We ran r2SCAN on a (100)-oriented Al3 Ca2 surface (Fdd2, No. 43) (7.6-Å-thick slab) and found that its mean distance to the nearest neighbour is 2.833 Å, its distance between the film's outermost nuclei is 6.215 Å and its shortest distance between two atoms is 2.582 Å.